PBE predicts that TiC/HfO₂/SiO₂ heterostructure (t_HfO₂ = 2.9 nm, t_SiO₂ = 0.4 nm) containing 3 O-plane N, 4 contact-plane Al and 1 second-plane B has a Vth of 0.0915 V, a log₁₀ of the gate current density J_g of -6.10 A/cm², a channel carrier density n_s of 10.2 10¹²/cm², a gate effective work function of 4.30 eV and an interfacial separation energy of 5.76 J m⁻². drift-diffusion with the PBEsol/HSE06 barrier gives the TiN-gated stack (high-k: 1.9 nm HfO₂, IL: 0.7 nm SiO₂) incorporating 3 N (O plane) and 4 Ga (contact plane) a Vth of 0.536 V.